DFT results

* Ti2TaB6 (No. 191): r2SCAN titanium electric field gradient (Vzz) 1.66 ×10²¹ V/m², (Vxx − Vyy)/Vzz at the Ti site 0.00, size of the Ti NMR quadrupolar coupling CQ 9.94 MHz, highest Ti NQR frequency 2.13 MHz, tantalum electric field gradient (Vzz) 11.2 ×10²¹ V/m², (Vxx − Vyy)/Vzz at the Ta site 0.00
* NiIr5Ga4 (No. 123): r2SCAN 450 nm reflectance 51 %, 550 nm reflectance 53 %, 633 nm reflectance 54 %, 650 nm reflectance 55 %
* CaNpP2 (No. 166): r2SCAN ε2^inter(3 eV) 9.6, ε2^inter(5 eV) 5.6
* CdPtRh2O6 (No. 65): r2SCAN magnetization M 0.15 μB/atom